DFT results

At the rev-vdW-DF2 level, AlH(CH$_{3}$)Cl on the γ-TiAl(110) surface terminated by Al (remark: this method missed its lab check on binding energies) shows a harmonic free energy of adsorption at 10 Pa (200 °C) of -0.43 eV, a harmonic free energy of adsorption at 10 Pa (300 °C) of -0.16 eV and a harmonic free energy of adsorption at 10 Pa (400 °C) of 0.10 eV.
According to optB88-vdW//rev-vdW-DF2, SiHI$_{3}$* on Si-terminated Mo$_{5}$Si$_{3}$(110) (remark: the same calculation in rev-vdW-DF2 missed its lab check on binding energies) has a harmonic free energy of adsorption at 10 Pa (200 °C) of 0.42 eV, a harmonic free energy of adsorption at 10 Pa (300 °C) of 0.69 eV and a harmonic free energy of adsorption at 10 Pa (400 °C) of 0.96 eV.
According to r2SCAN+rVV10//rev-vdW-DF2, CH3NCH2 adsorbed on Si/Ti-terminated C54-TiSi2(131) (axes a < b < c) (remark: the same calculation in rev-vdW-DF2 missed its lab check on binding energies) has a harmonic free energy of adsorption at 10 Pa (200 °C) of -0.98 eV, a harmonic free energy of adsorption at 10 Pa (300 °C) of -0.69 eV and a harmonic free energy of adsorption at 10 Pa (400 °C) of -0.41 eV.
At the r2SCAN+rVV10//rev-vdW-DF2 level, BH$_{2}$Cl on W(110) (remark: the same calculation in rev-vdW-DF2 missed its lab check on binding energies) shows a harmonic free energy of adsorption at 10 Pa (200 °C) of -1.92 eV, a harmonic free energy of adsorption at 10 Pa (300 °C) of -1.65 eV and a harmonic free energy of adsorption at 10 Pa (400 °C) of -1.39 eV.
At the rev-vdW-DF2 level, AlH$_{2}$F on Mo(110) (remark: this method missed its lab check on binding energies; some starts fell apart, so it may be short-lived) shows a harmonic free energy of adsorption at 10 Pa (200 °C) of -1.77 eV, a harmonic free energy of adsorption at 10 Pa (300 °C) of -1.52 eV and a harmonic free energy of adsorption at 10 Pa (400 °C) of -1.27 eV.
According to RPBE//rev-vdW-DF2, AlH$_{3}$* on Al-terminated Al$_{3}$Ta(110) (remark: the same calculation in rev-vdW-DF2 missed its lab check on binding energies) has a harmonic free energy of adsorption at 10 Pa (200 °C) of -0.51 eV, a harmonic free energy of adsorption at 10 Pa (300 °C) of -0.26 eV and a harmonic free energy of adsorption at 10 Pa (400 °C) of -0.02 eV.
According to RPBE//rev-vdW-DF2, MoOBr(ads) on Si-terminated MoSi$_{2}$(112), tetragonal phase (remark: the same calculation in rev-vdW-DF2 missed its lab check on binding energies) has a harmonic free energy of adsorption at 10 Pa (200 °C) of -3.11 eV, a harmonic free energy of adsorption at 10 Pa (300 °C) of -2.81 eV and a harmonic free energy of adsorption at 10 Pa (400 °C) of -2.52 eV.
According to optB88-vdW//rev-vdW-DF2, IrCp(CO)2 adsorbed on Al/Ir-terminated IrAl(110) (remark: the same calculation in rev-vdW-DF2 missed its lab check on binding energies) has a harmonic free energy of adsorption at 10 Pa (200 °C) of -1.29 eV, a harmonic free energy of adsorption at 10 Pa (300 °C) of -0.99 eV and a harmonic free energy of adsorption at 10 Pa (400 °C) of -0.69 eV.
At the r2SCAN+rVV10//rev-vdW-DF2 level, CH3NH2 adsorbed on Si-terminated TaSi2(10-12) (remark: the same calculation in rev-vdW-DF2 missed its lab check on binding energies) shows a harmonic free energy of adsorption at 10 Pa (200 °C) of 0.16 eV, a harmonic free energy of adsorption at 10 Pa (300 °C) of 0.41 eV and a harmonic free energy of adsorption at 10 Pa (400 °C) of 0.66 eV.
According to RPBE//rev-vdW-DF2, Ir(acac)(CO)$_{2}$(ads) on Ir(211) (acac: acetylacetonate) (remark: the same calculation in rev-vdW-DF2 missed its lab check on binding energies) has a harmonic free energy of adsorption at 10 Pa (200 °C) of -0.60 eV, a harmonic free energy of adsorption at 10 Pa (300 °C) of -0.31 eV and a harmonic free energy of adsorption at 10 Pa (400 °C) of -0.02 eV.
According to optB88-vdW//rev-vdW-DF2, Rh(MeCp)(chd) adsorbed on Rh(211) (chd: 1,3-cyclohexadiene) (remark: the same calculation in rev-vdW-DF2 missed its lab check on binding energies) has a harmonic free energy of adsorption at 10 Pa (200 °C) of -1.68 eV, a harmonic free energy of adsorption at 10 Pa (300 °C) of -1.38 eV and a harmonic free energy of adsorption at 10 Pa (400 °C) of -1.08 eV.
At the optB88-vdW//rev-vdW-DF2 level, Ni(acac)2 adsorbed on Al/Ni-terminated NiAl(110) (acac: acetylacetonate) (remark: the same calculation in rev-vdW-DF2 missed its lab check on binding energies) shows a harmonic free energy of adsorption at 10 Pa (200 °C) of -0.69 eV, a harmonic free energy of adsorption at 10 Pa (300 °C) of -0.41 eV and a harmonic free energy of adsorption at 10 Pa (400 °C) of -0.13 eV.